Simulation summary

Q: What does optB88-vdW//rev-vdW-DF2 give for Ir(111) slab with a NH$_{2}$ adsorbate layer (slab area 1.03 × 10⁻¹⁴ cm² per cell)?
A: The integral formation energy per adsorbate at 1.0 nm⁻², NH$_{3}$(g)/H$_{2}$(g) references is -0.47 eV, the integral formation energy per adsorbate at 3.9 nm⁻², NH$_{3}$(g)/H$_{2}$(g) references is -0.34 eV, the integral formation energy per adsorbate at 5.8 nm⁻², NH$_{3}$(g)/H$_{2}$(g) references is -0.25 eV, the integral formation energy per adsorbate at 7.8 nm⁻², NH$_{3}$(g)/H$_{2}$(g) references is -0.17 eV, the integral formation energy per adsorbate at 9.7 nm⁻², NH$_{3}$(g)/H$_{2}$(g) references is -0.09 eV and the integral formation energy per adsorbate at 11.6 nm⁻², NH$_{3}$(g)/H$_{2}$(g) references is -0.06 eV.

Q: What does optB88-vdW//rev-vdW-DF2 give for an adlayer of acac on Al/Ir-terminated IrAl(110) (1.02 nm² cell, acac: acetylacetonate) (remark: not checked against measurements)?
A: The adlayer formation energy per adsorbate at 1.0 nm⁻², from CH$_{4}$(g), H$_{2}$O(g) and H$_{2}$(g) is 3.75 eV, the adlayer formation energy per adsorbate at 2.0 nm⁻², from CH$_{4}$(g), H$_{2}$O(g) and H$_{2}$(g) is 3.65 eV and the adlayer formation energy per adsorbate at 4.9 nm⁻², from CH$_{4}$(g), H$_{2}$O(g) and H$_{2}$(g) is 4.56 eV.

Task: estimate the optB88-vdW//rev-vdW-DF2 result for a layer of N adatoms on Si-terminated PtSi (011) (axes b < a < c) (slab area 1.58 × 10⁻¹⁴ cm² per cell) (remark: not checked against measurements; the surface itself rearranges; at best metastable in rev-vdW-DF2; may be far too high, as forms that rebuild the surface were set aside).
Answer: adlayer formation energy per adsorbate at 5.7/nm², with gas-phase N$_{2}$ as the reference state 0.34 eV and adlayer formation energy per adsorbate at 8.2/nm², with gas-phase N$_{2}$ as the reference state 0.33 eV

Task: estimate the RPBE//rev-vdW-DF2 result for atomic carbon adsorbed as a layer on Si-terminated tetragonal MoSi$_{2}$(112) (slab area 1.24 × 10⁻¹⁴ cm² per cell) (remark: not checked against measurements).
Answer: integral formation energy per adsorbate at 0.8 nm⁻², CH$_{4}$(g)/H$_{2}$(g) references 2.59 eV